Simulation summary

## ZB InP, Mg at an interstitial site (Mg_i), charge +2
HSE06 (partly with r²SCAN force constants) + T-matrix results
remark: not checked against measurements; the defect's scattering is probably a little low; a charged defect's resonance can depend on the cell's size
lowest-lying phonon scattering resonance frequency, phase-shift derived, sharp or broad: 3.0 THz